## hydrogen-terminated silicon (110) with one Si-H bond per top-layer atom, etch step (*Si)(*SiH)2Si(OH) + H2O(g) + H2O(g) → (*Si)(*SiH)Si(OH)2 + *SiH2 + H2O(g) (H2O breaking the Si-Si chain bond, with a second H2O as the proton's relay), 1.25 nm² supercell
transition-state theory on HSE06-D3(BJ)//r²SCAN+rVV10 with a CCSD(T) cluster correction results
remark: r2SCAN+rVV10 missed its lab check on barriers; a lower path may exist
log10 of the rate constant in s⁻¹ for reaction from the adsorbed state at 25 °C: -31.7
log10 of the rate constant in s⁻¹ for reaction from the adsorbed state at 250 °C: -13.4
log10 of the rate constant in s⁻¹ for reaction from the adsorbed state at 600 °C: -3.8

## α-cristobalite SiO2(101) with 4.9 ≡Si-OH per nm² (one OH per surface Si bearing it), etch step (*NH)(*O)2SiF + HF(g) + H2O(g) → (*O)2SiF2···*NH2 + H2O(g) (HF adding across the Si-N back bond, with H2O as the proton's relay; NH in place of one of the site's O neighbours), surface unit cell of 1.63 nm²
transition-state theory on RPBE//r²SCAN+rVV10 results
remark: r2SCAN+rVV10 missed its lab check on barriers
log10 of the rate constant (s⁻¹) from the adsorbed state at 25 °C: -8.8
log10 of the rate constant (s⁻¹) from the adsorbed state at 250 °C: -0.2
log10 of the rate constant (s⁻¹) from the adsorbed state at 600 °C: 4.4

## clean Si(001) 2×1, reaction SiHCl3(g) → SiCl3* + H* (dissociative adsorption; SiCl3 goes to the Ge atom and H to the Si atom) at the two atoms of one dimer (bare Si and bare Ge), surface cell area 2.36 nm²
transition-state theory on HSE06-D3(BJ)//r²SCAN+rVV10 results
remark: r2SCAN+rVV10 missed its lab check on barriers
log10 of the rate constant in s⁻¹ from the adsorbed state at 800 °C: 9.8
log10 of the rate constant in s⁻¹ from the adsorbed state at 1000 °C: 10.1